First-principles data

Calculations on ordered Zn0.75Hg0.25S0.25Se0.5Te0.25 (Pm) with PET-OMAD-S (machine-learned potential) yield a bulk modulus of 56 GPa.